According to PET-OMat-S (machine-learned potential), a neutral S vacancy (site 4 of 5) in ZnS in Cm (30-atom cell, Zn-rich) has an energy of formation of 1.99 eV.
According to RPBE, a neutral Mg vacancy (site 2 of 2) in Mg2TiSiO6 in R3 (40-atom cell, from the pure elements) (remark: doubtful: it includes the strain energy of another functional's geometry) has an energy of formation of 8.04 eV.